Computed values

## trigonal GaBAs$_{2}$ (space group No. 156), ε$_{biax}$ = +2.4% in the (0001) plane
SCAN results
energy difference ΔE with respect to the unstrained lattice: 13.71 meV per atom
direction-averaged in-plane stress σ$_{ip}$ (positive for tension): 4.787 GPa

## 1T-HfSe$_{2}$ (space group No. 164), shear strain of +3.6% between the [1-100] and [11-20] directions
DFT-LDA results
energy difference ΔE with respect to the unstrained lattice: 4.635 meV per atom
stress in shear: 1.772 GPa